Simulation summary

| crystal | space group | system | functional | remark | result |
|---|---|---|---|---|---|
| dissociation of adsorbed SiH3SiH into adsorbed SiH3 and SiH on the Si-terminated Mo3Si(110) surface | - | - | rev-vdW-DF2 | not checked against measurements; an adsorbate has partly split | reaction energy for separately adsorbed reactants and products -0.11 eV |
| surface reaction Al(iPr-amd)Cl2(ads) → AlCl2(ads) + iPr-amd(ads) on CoAl(110) (Al/Co termination) | - | iPr-amd: N,N'-diisopropylacetamidinate | RPBE//rev-vdW-DF2 | this method puts whole depositions too far uphill; the program warned about an electronic state | reaction energy for separately adsorbed reactants and products -0.14 eV |
| single gas-phase pair of neutral Ru and Xe atoms | - | zero of energy at infinitely separated atoms, lowest electronic state obtained | scalar-relativistic Hartree-Fock | not checked against measurements | energy relative to the separated atoms at R = 1.4 Å 56.45 eV; energy relative to the separated atoms at R = 1.5 Å 38.55 eV; energy relative to the separated atoms at R = 1.6 Å 26.47 eV; energy relative to the separated atoms at R = 1.8 Å 12.90 eV; energy relative to the separated atoms at R = 2 Å 6.752 eV; energy relative to the separated atoms at R = 2.2 Å 3.622 eV |
| Ta | Im-3m | sheared along [1-11] on (110), cell otherwise free to relax | PBEsol | - | true shear stress τ at γ = 1.4% 0.88 GPa; true shear stress τ at γ = 3.5% 2.17 GPa; true shear stress τ at γ = 7% 4.17 GPa; true shear stress τ at γ = 10.5% 5.32 GPa; true shear stress τ at γ = 14% 6.07 GPa; true shear stress τ at γ = 17.5% 7.37 GPa |
| amorphous phase of In-Ga-Zn-O with 2:2:1 cation stoichiometry | - | O atom (neighbours Zn at 1.91 Å (which has 4 O), Zn at 1.98 Å (3 O), In at 2.11 Å (6 O)), melt-quench model no. 3, without defects | HSE06 ΔSCF on r²SCAN geometries | not checked against measurements; a learned potential made the glass | oxygen 1s core-level binding energy minus its mean value in the film without defects -0.74 eV |
| clean ruthenium (0001) surface | - | reaction Ru(C6H6)(chd) → Ru(chd)* + C6H6* (Ru(C6H6)(chd) = (benzene)(1,3-cyclohexadiene)ruthenium) at a full inhibitor layer of acetic acid (bound by AcOH → C2H3O2* + ½ H2; 7.6 per nm²), less one molecule per cell,, 1.57 nm² surface unit cell, gas-phase pressure of 10 Pa | transition-state theory on r²SCAN+rVV10 | not checked against measurements; a structure isn't fully relaxed; a surface atom is drawn up, over an unknown barrier; from a constrained structure, not a true saddle; its electronic state is in doubt; the final products' energy is unknown; with estimated vibrations | lg(r_net / s⁻¹) per site, competing pathways excluded, T = 150 °C -78.6; lg(r_net / s⁻¹) per site, competing pathways excluded, T = 250 °C -64.0; lg(r_net / s⁻¹) per site, competing pathways excluded, T = 350 °C -54.0 |
| single gas-phase pair of neutral Al and La atoms | - | lowest electronic state obtained, classical binary collision, repulsive part of the potential only, energy in the centre-of-mass frame | scalar-relativistic ωB97M-V | not checked against measurements | transport cross section at 100 eV 4.51 Å²; transport cross section at 300 eV 2.50 Å²; transport cross section at 1000 eV 1.23 Å²; transport cross section at 3000 eV 0.582 Å² |
| the reaction Me-amd* + NH3* → HMe-amd* + NH2* on Cu(111) | - | HMe-amd: N,N'-dimethylacetamidine, Me-amd: N,N'-dimethylacetamidinate | optB88-vdW//rev-vdW-DF2 | not checked against measurements | reaction energy for separately adsorbed reactants and products 0.52 eV |